r2SCAN run on Ca8Rh(111) surface [Fm-3m], 19.1 Å slab (remark: doubtful) finished: electronic density of states near the Fermi level (within about 0.2 eV) = 0.851 states/eV per atom
r2SCAN-L run on BaSiF6 [Fm-3m] (remark: doubtful: it includes the strain energy of another functional's geometry) finished: heat of formation = -3.54 eV/atom [observed: BaSiF6 (R-3m): formation enthalpy -2894 kJ/mol (298 K)]
r2SCAN run on ordered LaIr2Sb0.5As1.5 [P-4m2], neutral vacant iridium site (site 2 of 3), pure-element reservoirs, 30-atom supercell finished: formation energy E_f = 0.24 eV
PBEsol run on PdIn [Pm-3m], molybdenum-for-indium substitution, 1 out of 16 finished: energy of substitution = 2.47 eV